Computed values

At the rMS-RPBEl level, LaYSi2 (Amm2) shows a volume of 24 Å³ per atom.

At the r2SCAN+SOC level, Zr6RhSb2 (P31m) shows a density of states within about 0.4 eV of the Fermi level of 0.747 states/eV per atom.

At the r2SCAN meta-GGA level, an Au dopant on a Rh site (Au$_\text{Rh}$) (10-fold site) in Ga$_6$Rh$_4$Y (#187) (1/12 substitution) shows a substitution energy of 0.6 eV.

At the WC level, the (110) face of SnInAg (#216) (film 7.0 angstroms in thickness) shows a calculated band gap of 0.0 eV.